| Crystal | Space group | Method | E<sub>f</sub> [eV atom⁻¹] |
|---|---|---|---|
| orthorhombic AgCs<sub>2</sub>F<sub>4</sub> | Cmce | PBEsol | -2.10 |